Computed values

When monoclinic ordered Hf₀.₅Zr₀.₅PdGe [No. 8] is calculated with N12 (remark: doubtful: it includes the strain energy of another functional's geometry), the ΔH_mix relative to ZrPdGe (P63mc) and HfPdGe (P63mc) is -0.943 meV per atom.
When monoclinic ordered Hf₀.₂₅Zr₀.₇₅PdGe [No. 8] is calculated with DFT-HSE06 (remark: doubtful: it includes the strain energy of another functional's geometry), the ΔH_mix relative to ZrPdGe (P63mc) and HfPdGe (P63mc) is -0.791 meV per atom.